{"formula": "BaCaCuIn", "sg": "R3m", "xc": "r2SCAN", "resistivity–mean free path product in the basal plane [10⁻¹⁶ Ω m²]": 24.35, "ρ0λ along c [10⁻¹⁶ Ω m²]": 32.99}